Computed values

At the WC level, Zr$_8$C$_3$N$_5$ [C2/m, No. 12] (C2/m order with 46% unlike pairs) shows a density of states within about 0.4 eV of the Fermi level of 0.267 states/eV per atom.

At the DFT (PBE) level, Ru$_6$Ir [P$\bar{3}$m1, No. 164] shows a density of states within about 0.4 eV of the Fermi level of 0.829 states/eV per atom.

At the PBE+SOC level, Ru$_5$Rh [P$\bar{3}$m1, No. 164] (+2.4% biaxial strain in the (0001) plane) shows a density of states within about 0.4 eV of the Fermi level of 0.991 states/eV per atom.

At the DFT (LDA) level, TiCo6Ge6 [P6/mmm] shows a density of states within about 0.4 eV of the Fermi level of 0.809 states/eV per atom.

According to rev-vdW-DF2, W$_3$C [Pnma, No. 62] has a density of states within about 0.4 eV of the Fermi level of 0.451 states/eV per atom.

According to TPSS, Li$_2$CaSi [P4/mmm, No. 123] (P4/mmm order with 67% unlike pairs) has a density of states within about 0.4 eV of the Fermi level of 0.709 states/eV per atom.

According to DFT (PBE), NbWO$_4$ [P2$_1$/c, No. 14] (at 2 GPa) has a density of states within about 0.4 eV of the Fermi level of 0.930 states/eV per atom.

At the DFT (PBE) level, Pd$_2$PtCo$_3$O$_6$ [C2/m, No. 12] shows a density of states within about 0.4 eV of the Fermi level of 0.316 states/eV per atom.